Computed values

formula; system; method; remark; ETS(covered) − ETS(clean), both relative to the gas phase [eV]
the reaction N2H4* → NH2NH* + H* on Ru(10-15) precovered with 1.8 PhEt per nm²; 1.69 nm² cell, PhEt: ethylbenzene; r²SCAN+rVV10//rev-vdW-DF2; "the same calculation in rev-vdW-DF2 missed its lab check on clean surfaces' barriers; the clean surface's cell may differ in width"; 0.67
the reaction (CH3)2NNH2* → N(CH3)2* + NH2* on Mo(110) precovered with 2.3 (EtCp) per nm²; 1.75 nm² cell; rev-vdW-DF2; "this method missed its lab check on clean surfaces' barriers; the clean surface's cell may differ in width"; 0.96